Computed values

We ran r2SCAN+rVV10 on RbSe$_{2}$SiTeTl (space group C2/m, No. 12) and found that its average Bader volume of Rb is 29.4 Å3, its average Bader volume of Tl is 33.4 Å3, its average Bader volume of Si is 11.4 Å3, its average Bader volume of Te is 42.5 Å3 and its average Bader volume of Se is 40.6 Å3.

When ClGeI (space group Pnma, No. 62) is calculated with r2SCAN+rVV10, the average Bader volume of Ge is 20.4 Å3, the average Bader volume of I is 42.6 Å3 and the average Bader volume of Cl is 27.6 Å3.

We ran r2SCAN on Cs$_{2}$F$_{12}$RhZn$_{3}$ (space group R-3m, No. 166) and found that its average Bader volume of Cs is 38.4 Å3, its average Bader volume of Zn is 8.4 Å3, its average Bader volume of Rh is 10.7 Å3 and its average Bader volume of F is 14.6 Å3.

When AuO$_{2}$Pd (space group C2/m, No. 12) is calculated with r2SCAN, the average Bader volume of Pd is 13.3 Å3, the average Bader volume of Au is 21.6 Å3 and the average Bader volume of O is 10.3 Å3.

When cubic Laves phase Co$_{2}$Pu is calculated with r2SCAN, the average Bader volume of Pu is 18.8 Å3 and the average Bader volume of Co is 13.4 Å3.

We ran r2SCAN on Fe$_{3}$IrPt$_{2}$ (space group P4/mmm, No. 123) and found that its average Bader volume of Fe is 9.8 Å3, its average Bader volume of Ir is 17.2 Å3 and its average Bader volume of Pt is 17.9 Å3.

We ran r2SCAN+rVV10 on AgSe$_{3}$SrY (space group C2/m, No. 12) and found that its average Bader volume of Ag is 21.7 Å3, its average Bader volume of Sr is 19.4 Å3, its average Bader volume of Y is 15.1 Å3 and its average Bader volume of Se is 32.9 Å3.

We ran r2SCAN on Al$_{2}$Ga$_{5}$Mg$_{4}$ (space group P2/m, No. 10) and found that its average Bader volume of Mg is 6.5 Å3, its average Bader volume of Ga is 25.9 Å3 and its average Bader volume of Al is 22.7 Å3.

When LaNi$_{4}$Sn$_{2}$Y (space group P-6m2, No. 187) is calculated with r2SCAN, the average Bader volume of La is 22.4 Å3, the average Bader volume of Y is 15.3 Å3, the average Bader volume of Ni is 16.8 Å3 and the average Bader volume of Sn is 23.0 Å3.

When BaAu2In3 (space group C2/m) is calculated with r2SCAN, the average Bader volume of Ba is 27.4 Å3, the average Bader volume of Au is 29.1 Å3 and the average Bader volume of In is 23.2 Å3.

When Au$_{2}$Cu$_{4}$Zn (space group I4/mmm, No. 139) is calculated with r2SCAN, the average Bader volume of Cu is 12.6 Å3, the average Bader volume of Au is 20.4 Å3 and the average Bader volume of Zn is 11.0 Å3.

When Zr8C4O (space group P-4m2) is calculated with r2SCAN, the average Bader volume of Zr is 16.6 Å3, the average Bader volume of C is 15.2 Å3 and the average Bader volume of O is 12.0 Å3.

We ran r2SCAN+U on BaFeO$_{6}$Ru (space group P312, No. 149) and found that its average Bader volume of Ba is 25.5 Å3, its average Bader volume of Fe is 7.5 Å3, its average Bader volume of Ru is 9.2 Å3 and its average Bader volume of O is 14.9 Å3.

We ran r2SCAN on GaIrO$_{4}$ (space group P2$_{1}$/c, No. 14) and found that its average Bader volume of Ga is 7.0 Å3, its average Bader volume of Ir is 11.2 Å3 and its average Bader volume of O is 11.0 Å3.

When FeSc$_{6}$Te$_{2}$ (space group P-62m, No. 189) is calculated with r2SCAN, the average Bader volume of Sc is 14.5 Å3, the average Bader volume of Fe is 36.5 Å3 and the average Bader volume of Te is 37.5 Å3.

We ran r2SCAN on LiBa2AlGe2 (space group Ibam) and found that its average Bader volume of Li is 3.9 Å3, its average Bader volume of Ba is 31.1 Å3, its average Bader volume of Al is 11.9 Å3 and its average Bader volume of Ge is 42.2 Å3.